DFT results

monoclinic S4 Se4 Sn3 Zr1 in Cm, #8 / LDA / computed gap between filled and empty levels: 0.052 eV